Calculated properties

ordered Hf₀.₅Zr₀.₅CuGa in P6̄m2, No. 187, +1% uniaxial strain along [0001]; r2SCAN+SOC; theoretical bandgap energy 0.0 eV
Pb₂CoSbO₆ in Fm3̄m, No. 225; M06-SX (remark: doubtful: the cells may be in different spin or electronic states, so their differences needn't come from the stated change); net magnetic moment μ 0.4 μB per atom
Co₂Au₂GaSb in P6̄m2, No. 187; DFT (r2SCAN) (remark: doubtful: it includes the strain energy of another functional's geometry); formation energy 0.3 eV/atom
δ-TaN in Fm3̄m, No. 225, at 5 GPa; DFT (r2SCAN); unit-cell parameter a 4.376 Å; crystal density 15.45 g/cm³; average nearest-neighbour interatomic distance 2.188 Å; d_min(N–first shell) 2.188 Å; longest N bond length in the first coordination shell 2.188 Å; ΔV/V0 -1.370 %; vs measured: TaN (cubic, Fm-3m) at ambient pressure: a = 4.323 Å (combustion-synthesized powder); TaN (δ, fcc, Fm-3m) at ambient pressure: density = 15.6 g/cm³
ordered GeSe₀.₂₅Te₀.₇₅ in Pm, No. 6, at 2 GPa; DFT (r2SCAN); volume 26 Å³/atom
Ir2AgRh3Ni2Al8 in Amm2; DFT-PBEsol; formation energy -0.8 eV/atom
Nb₃Al₂ in P4/mbm, No. 127, at 10 GPa; MS-PBEl; DOS near EF (about ±0.2 eV) 0.373 states/eV per atom
V₈Ta in I4/mmm, No. 139; DFT (r2SCAN); crystal density 7.821 g/cm³; average nearest-neighbour interatomic distance 2.534 Å; unit-cell parameter a 9.093 Å; lattice constant c 3.022 Å; ⟨dNN⟩ (Ta site, 8-fold coordination) 2.707 Å